DFT results

| compound | symmetry | case | theory | remark | ⁹¹Zr dipolar hyperfine term T (A∥ = a_iso + 2T) [MHz] |
|---|---|---|---|---|---|
| monoclinic ZrO2 | #14 | calcium-on-zirconium substitution next to a tantalum-on-zirconium substitution, charge -2, spin 1/2, about C1 symmetry, nucleus: Zr with 7 O at 2.06 to 2.27 Å, 3.43 Å from the atom with the most spin | DD-PBE0 on HSE06 geometries | hardly checked against measurements for such a metal; the isotropic part lacks core polarization | 0.52 |